DFT results

At the transition-state theory on HSE06-D3(BJ)//r2SCAN+rVV10 level, the reaction O-[C3H9Si]* + InMe3 → O-InMe2* + [C3H9Si]Me (InMe3 = trimethylindium) at a full inhibitor layer of (dimethylamino)trimethylsilane (bound by SiMe3(NMe2) + H* → SiC3H9* + C2H7N; 2.5 per nm²), less one molecule per cell, on a-HfO2 (6.7 OH/nm²) (1.19 nm² cell, gas at 10 Pa) (remark: not checked against measurements; one patch of a glass that a learned potential made; with estimated vibrations) shows a decadic logarithm of the rate coefficient in s⁻¹ for reaction out of the adsorbed state at 250 °C of -11.9.
According to transition-state theory on HSE06-D3(BJ)//r2SCAN+rVV10, the reaction O-H* + Ir(MeCp)(chd) → O-Ir(MeCp)(chd·H)* (Ir(MeCp)(chd) = (1,3-cyclohexadiene)(methylcyclopentadienyl)iridium) on a-SiO2 (4.1 OH/nm²) (1.45 nm² cell, gas at 10 Pa) (remark: r2SCAN+rVV10 missed its lab check on sticking probabilities; one patch of a glass that a learned potential made; the saddle may be that of another motion; the slab has a lower form; with estimated vibrations) has a decadic logarithm of the rate coefficient in s⁻¹ for reaction out of the adsorbed state at 250 °C of 2.6.
At the transition-state theory on rev-vdW-DF2//r2SCAN+rVV10 level, tricarbonyl(trimethylenemethane)ruthenium adsorbed on a full inhibitor layer of FC6H4NH2 (bound by FC6H4NH2 → C6H5NF* + ½ H2; 2.5 per nm²) on bare Ru(0001) (1.57 nm² cell, gas at 10 Pa) (remark: not checked against measurements; with estimated vibrations) shows a log10 θ_eq of the intact molecule at 250 °C, neglecting reactions of -9.1.
At the transition-state theory on optB88-vdW//r2SCAN+rVV10 level, H2 adsorbed on a full inhibitor layer of 3-hexyne (bound by hexyne → C6H9* + ½ H2; 3.4 per nm²) on bare Co(0001) (1.47 nm² cell) (remark: r2SCAN+rVV10 missed its lab check on layers' densities and losses) shows a log10 of the rate constant for non-dissociative desorption in s⁻¹ at 150 °C of 12.1, a log10 of the rate constant for non-dissociative desorption in s⁻¹ at 250 °C of 12.0, a log10 of the rate constant for non-dissociative desorption in s⁻¹ at 350 °C of 12.0 and a log10 of the rate constant for non-dissociative desorption in s⁻¹ at 450 °C of 12.0.
According to transition-state theory on r2SCAN+rVV10, bis(N,N'-diisopropylacetamidinato)cobalt adsorbed on bare TiN(100) (1.78 nm² cell, gas at 10 Pa) (remark: not checked against measurements; the adsorbed molecule has a nearly broken bond) has a log10 θ_eq of the intact molecule at 250 °C, neglecting reactions of 0.0.
According to optB88-vdW//r2SCAN+rVV10, the reaction MoCl5 → MoCl4* + Cl* at a full inhibitor layer of butanethiol (bound by BuSH → C4H9S* + ½ H2; 5.3 per nm²) on W(110), with half a layer of O in threefold hollows (2×1) (1.70 nm² cell) (remark: not checked against measurements; a higher saddle may lie on the way; an inhibitor lifts off the surface, over an unknown barrier; an unconfirmed saddle; includes a rearrangement of the surface; the inhibitors move aside, over an unknown barrier) has an E_TS relative to the separated reactants of 0.90 eV.
According to transition-state theory on r2SCAN+rVV10, the reaction [C8H17O3P]H* + Ru(EtCp)2 → [C8H17O3P]Ru(EtCp)* + EtCpH (Ru(EtCp)2 = bis(ethylcyclopentadienyl)ruthenium) at a full inhibitor layer of octylphosphonic acid (bound by OctPO3H2 + NH2* → PC8H18O3* + NH3; 4.3 per nm²) on amorphous Si3N4 with 4.3 NH2 and 4.3 NH per nm² (1.16 nm² cell, gas at 10 Pa) (remark: not checked against measurements; from a constrained structure, not a true saddle; its edge-sharing tetrahedra may be unusually reactive; one patch of a glass that a learned potential made; the slab has a lower form; with estimated vibrations) has an Arrhenius E_a of the reaction from the adsorbed state at 250 °C of 7.49 eV, a log10 of the attempt frequency for reaction from the adsorbed state in s⁻¹ at 250 °C of 12.9, a decadic logarithm of the rate coefficient in s⁻¹ for reaction out of the adsorbed state at 250 °C of -59.2 and a log10 of the reactive uptake coefficient at 250 °C of -72.6.
At the transition-state theory on optB88-vdW//r2SCAN+rVV10 level, the reaction Ru(PhEt)(Et-chd) → Ru(PhEt)* + Et-chd* (Ru(PhEt)(Et-chd) = (1-ethyl-1,4-cyclohexadiene)(ethylbenzene)ruthenium) at a full inhibitor layer of aniline (bound by aniline → C6H6N* + ½ H2; 5.4 per nm²), less one molecule per cell, on clean Cu(111) (1.48 nm² cell, gas at 10 Pa) (remark: not checked against measurements; a surface atom is drawn up, over an unknown barrier; from a constrained structure, not a true saddle; the inhibitors move aside, over an unknown barrier; with estimated vibrations) shows an Arrhenius E_a of the reaction from the adsorbed state at 250 °C of 3.06 eV, a decadic logarithm of the rate coefficient in s⁻¹ for reaction out of the adsorbed state at 250 °C of -13.6 and a log10 of the reactive uptake coefficient at 250 °C of -25.1.
According to transition-state theory on rev-vdW-DF2//r2SCAN+rVV10, the reaction O-[C5H10F3Si]* + MoO2Cl2 → O-MoOCl2(O[C5H10F3Si])* at a full inhibitor layer of (dimethylamino)dimethyl(3,3,3-trifluoropropyl)silane (bound by SiMe2(C2H4CF3)(NMe2) + H* → SiC5H10F3* + C2H7N; 1.8 per nm²) on a-Al2O3 (7.2 OH/nm²) (1.11 nm² cell, gas at 10 Pa) (remark: not checked against measurements; one patch of a glass that a learned potential made; the product can fall back, so it assumes a further step that takes 1 s; the slab has a lower form; with estimated vibrations) has a log10 of the site-normalized net reaction rate in s⁻¹ at 250 °C, with competing channels neglected of -11.5, a log10 of the site-normalized net reaction rate in s⁻¹ at 400 °C, with competing channels neglected of -12.3 and a log10 of the site-normalized net reaction rate in s⁻¹ at 550 °C, with competing channels neglected of -12.8.
According to rev-vdW-DF2//r2SCAN+rVV10, the reaction O-H* + HfCl4 → O-HfCl3* + HCl at a full inhibitor layer of (dimethylamino)trimethylsilane (bound by SiMe3(NMe2) + H* → SiC3H9* + C2H7N; 3.4 per nm²), less one molecule per cell, on Si(100)-(2×1), with one OH and one H on each dimer, and every OH on the same side of the row (1.18 nm² cell) (remark: not checked against measurements; from a constrained structure, not a true saddle) has an E_TS relative to the separated reactants of 0.15 eV, a reaction barrier from the adsorbed state of 0.96 eV and a change in transition-state energy due to the inhibitor (inhibited − uninhibited, most favorable site on each) of 0.59 eV.
According to RPBE//r2SCAN+rVV10, the reaction Hf(MeCp)2Me(OMe) → Hf(MeCp)2Me* + OMe* (Hf(MeCp)2Me(OMe) = methoxo(methyl)bis(methylcyclopentadienyl)hafnium) on NiAl(110) (clean surface) (0.92 nm² cell) (remark: r2SCAN+rVV10 missed its lab check on barriers; a lower path may exist; crowded by its periodic images) has a reaction barrier from the adsorbed state of 1.68 eV and an E_TS relative to the separated reactants of 2.27 eV.